First-principles data

* 4H-SiC(0001̄) with all other sites capped by H, reaction SiCl3CH3(g) → SiCl2CH3* + Cl* (dissociative adsorption) at two neighbouring top atoms (bare C and bare C), surface cell area 0.98 nm²: HSE06-D3(BJ)//r2SCAN+rVV10 (remark: r2SCAN+rVV10 missed its lab check on barriers; a spin crossing wasn't calculated) activation barrier (from the adsorbed state) 1.02 eV, transition-state energy (relative to the separated reactants) 0.41 eV, reverse barrier 3.33 eV, overall barrier (largest rise from any state to a later one) 1.02 eV
* reaction [Pb(H₂O)₆]²⁺ + C₃H₃N₂⁻ ⇌ [Pb(C₃H₄N₂)(OH)(H₂O)₂]⁺ + 3 H₂O in aqueous solution, ligand, in any protonation state: pyrazole: ωB97M-V/SMD//B3LYP-D4 with 12 explicit outer waters (remark: this method missed its lab check; the method's mean absolute error on like measurements is 1.8 log units) log10 of the binding constant at 25 °C 8.4, standard Gibbs energy of reaction at 25 °C -47.8 kJ/mol